Simulation summary

1. NiAgCuAl4 in Pm: mBEEF (remark: doubtful: it includes the strain energy of another functional's geometry) energy of mixing from Ag2CuAl4 and Ni2CuAl4 in the R3m structure 32.50 meV/atom